Simulation summary

the gas-phase reaction SnMe3(CF3) → SnMe3 + CF3 was studied in PBE0-D3(BJ), where its Sn-C internuclear distance to the outgoing ligand in the undissociated reactant equals 2.217 Å, its total Wiberg-Mayer bond index to the leaving ligand equals 0.76, its relaxed bond force constant k_relaxed for the bond that dissociates equals 186 N/m, its Q_Bader(L), L = leaving ligand, reactant geometry equals -0.54 e and its unrelaxed electronic dissociation energy equals 318 kJ/mol.
Within HSE06-D3(BJ)//r2SCAN+rVV10, the reaction O-H* + Hf(NMe2)4 → O-Hf(NMe2)3* + HNMe2 (Hf(NMe2)4 = tetrakis(dimethylamido)hafnium) at a full inhibitor layer of butylphosphonic acid (bound by BuPO3H2 + OH* → PC4H10O3* + H2O; 0.7 per nm²) on methylated a-SiO₂ (SiOCH model) with 2.8 Si-CH₃ and 1.4 OH per nm² (slab cell with a surface area of 1.45 nm²) (remark: not checked against measurements; one patch of a glass that a learned potential made; the slab may have a lower form) is found to have an energy of the adsorbed products relative to the separated reactants of -1.70 eV and a reaction energy to the fully separated products, referenced to the separated reactants of -1.05 eV.